Compound & Space group & System & Method & Remark & Result \\
\hline
intermetallic Sr3ZnIn & #63 & - & r2SCAN+D3(BJ)-ATM+SOC & - & density of states N(E) averaged over approximately EF ± 0.2 eV 0.622 states/eV per atom \\
intermetallic Hf2RuAl3 & #166 & neutral C_i defect, 24-atom cell, from the pure elements & rev-vdW-DF2 & doubtful: it includes the strain energy of another functional's geometry & defect formation energy 1.09 eV \\
intermetallic MnCu2Ga & #225 & (110) slab, 8.3 Å film & HSE06 hybrid DFT & doubtful & DOS spin polarization near EF -18.54 % \\
InGa2N2As & #156 & neutral v_Ga defect (next to 1 N), 24-atom cell, from the pure elements & PET-OMat-S (machine-learned potential) & - & defect formation energy 1.45 eV \\
PuSi & Pnma & (001) surface, 11.2 Å film & DFT (PBEsol) & doubtful: the result may have an error that comes from the set-up or the analysis & highest spin magnetic moment among all atomic sites 5.131 μ_B \\
ScInN2 (scandium indium nitride) & #156 & (11-20) slab, 8.9 Å film & N12 & - & electron affinity χ 3.13 eV \\
Y3CoAl3Sn2 & P-62m & (10-10) surface, 6.2 Å film & DFT (PBEsol) & - & E_surf 1.17 J/m2 \\
half-Heusler ThRhSb & - & Te_Sb defect, 1 in 8 & HSE06 hybrid DFT & doubtful: it includes the strain energy of another functional's geometry & ΔE_sub 0.58 eV \\
MgCdZn2Te4 (magnesium cadmium zinc telluride) & #160 & (11-20) slab, 8.8 Å film & DFT (PBEsol) & - & E_vac − E_VBM 5.39 eV \\
intermetallic W6Ni7 & #166 & (10-11) slab, 4.0 Å film & vdW-DF3-opt1 & - & work function Φ 4.79 eV \\
dichromium carbide & #166 & - & MGGAC & - & computed energy gap 0.00 eV \\
intermetallic Pd3AgCu2 & #164 & (10-10) slab, 9.4 Å film & r2SCAN+SOC & doubtful: it includes the strain energy of another functional's geometry & E_surf 1.62 J/m2 \\